Simulation summary

amorphous In-Ga-Zn oxide (In:Ga:Zn = 4:1:1), H on metal at interstitial H (charge -1) / HSE06 on r2SCAN geometries (remark: such values missed their lab check, which had only other elements; a learned potential made the glass; some sites aren't minima in HSE06; some sites include a lasting rearrangement of the glass; most sites probably have a lower form) / magnitude of the ²H quadrupole coupling constant C_Q (e²qQ/h), mean of 10 sites bonded to 1 In and 1 Zn: 0.061 MHz